First-principles data

- CaTlTeI [R3m, no. 160], 2D slab, 1 layer: MACE-MPA-0 (machine-learned potential) (remark: doubtful: it includes the strain energy of another functional's geometry) heat of formation -1.19 eV per atom
- V₆Pd₃NiAg₂ [C2/m, no. 12]: optB86b-vdW (remark: doubtful: it includes the strain energy of another functional's geometry) heat of formation 0.03 eV per atom